DFT results

Formula & Symmetry & Functional & Result \\
\hline
Au₃CuS₂ & C2/m & r2SCAN & energy of formation -0.05 eV/atom \\
PbBiTh4N4 & P-3m1 & r²SCAN+rVV10 & net moment 0.00 μB/atom \\
ordered Mg₀.₂₅Zn₀.₇₅Se & P-4m2 & r2SCAN & energy of formation -1.00 eV/atom \\
PaRbSe₃ & R-3m & PBEsol & calculated least direct gap 0.63 eV \\